DFT (PBEsol) gives Mn3Fe5 (space group Pmm2) (remark: doubtful) a D(E) averaged from about 0.4 eV below to about 0.4 eV above E_F of 1.182 states/eV per atom, a G_VRH of 185.8 GPa, a VRH Young's modulus of 458.9 GPa, a highest spin magnetic moment among all atomic sites of 0.639 Bohr magnetons, a VRH Poisson's ratio of 0.235 and a v_L (polycrystal) of 7.637 km s⁻¹.
optB88-vdW gives substitutional carbon on the nitrogen site (next to 1 Hf and 5 Zr) in HfZr3N4 (space group C2/m) (C doping level: 12.5%) a D(E) averaged from about 0.4 eV below to about 0.4 eV above E_F of 0.295 states/eV per atom.
DFT (PBEsol) gives a neutral C vacancy (next to 1 Ta, 2 W and 3 Zr) in Zr2TaWC4 (space group P2/m) (32-atom cell) a D(E) averaged from about 0.4 eV below to about 0.4 eV above E_F of 0.275 states/eV per atom.
r2SCAN+rVV10 predicts that V3Se2 (space group I4/mmm) has a D(E) averaged from about 0.4 eV below to about 0.4 eV above E_F of 0.720 states/eV per atom.